beryllium oxide (BeO) (P4_2/mnm), +2% biaxial strain in the (001) plane; DFT-r2SCAN; ε(0) 7.1; vs experiment: unstrained BeO (P63mc): static permittivity 6.4 (ceramic, 298 K)
KI (Fm-3m), -1% uniaxial strain along [110]; DFT-PBEsol; ε(0) 5.4; vs experiment: unstrained KI (Fm-3m): static permittivity 4.94 (at 1 MHz)
ordered Sc0.5In0.5N (R-3m), at 12 GPa; DFT-PBEsol; ε(0) 33.1
PbFCl (F-43m); DFT (LDA) (remark: doubtful); ε(0) 68.4
CdTe3Zn2 (P3m1), +2% uniaxial strain along [1-100]; DFT-PBE (remark: doubtful); ε(0) 12.7
cubic rubidium hexafluorosilicate (Fm-3m); DFT-PBE; ε(0) 5.9
Li2Be2CS (P4mm); DFT-PBE; ε(0) 21.4
AlInO5Zn2 (P6_3/mmc), +2% biaxial strain in the (0001) plane, other dimensions held; DFT-PBEsol; ε(0) 11.0
ordered Hf0.5Zr0.5O2 (P-4m2), -2.25% biaxial strain in the (001) plane, other dimensions held; DFT-PBE; ε(0) 43.7; vs experiment: Hf0.5Zr0.5O2 (alloy, mixed orthorhombic/tetragonal): static permittivity 36 (298 K, 10 nm ALD film, oxygen-rich (10 s ozone dose), 1 kHz, zero bias, small-signal capacitance)
ordered Ba0.5Sr0.5Hf0.5Ti0.5O3 (F-43m); DFT-PBE; ε(0) 135.8
Mg2TiO4 (Fd-3m), on the lattice of Mg2SiO4; DFT-PBEsol; ε(0) 8.2; vs experiment: unstrained Mg2TiO4 (spinel, Fd-3m): static permittivity 14.51 (ceramic, at microwave frequency)
GeN8PbSi4 (Pm); DFT-PBE; ε(0) 11.9
O6SnSr2Ti (Fm-3m); DFT-PBEsol; ε(0) 49.5
aluminum monosulfide (AlS) (P6_3mc); r²SCAN+D3(BJ)-ATM; ε(0) 7.1
ZnTe (F-43m); DFT-PBEsol (remark: doubtful); ε(0) 11.5; vs experiment: static permittivity 10.1 (300 K)
ordered Al0.5In0.5GaO3 (P-3m1); DFT-PBEsol; ε(0) 16.6
BeZnSe2 (I-42d); DFT-PBE; ε(0) 9.4
strontium titanate (SrTiO3) (Amm2), -0.8% uniaxial strain along [100]; DFT-r2SCAN; ε(0) 164.1; vs experiment: unstrained SrTiO3 (cubic, Pm-3m): static permittivity 300
CuLiS (P-42m); DFT-PBEsol (remark: doubtful); ε(0) 14.4
ordered InGa0.5Al0.5O3 (R3); DFT-PBEsol; ε(0) 13.9
MgNaP (P6_3mc), +0.75% biaxial strain in the (0001) plane; DFT (LDA) (remark: doubtful); ε(0) 11.2
WMoS4 (P-6m2), -1% uniaxial strain along [1-100]; PBE+D3(BJ); ε(0) 12.2
w-BN (P63mc), +0.8% biaxial strain in the (10-10) plane; DFT-PBEsol; ε(0) 6.9; vs experiment: unstrained BN (phase not stated): static permittivity 4.15 (283 K, at 10 kHz)
B3 aluminum arsenide; RPBE+D4; ε(0) 10.9; vs experiment: static permittivity 10.06 (zincblende)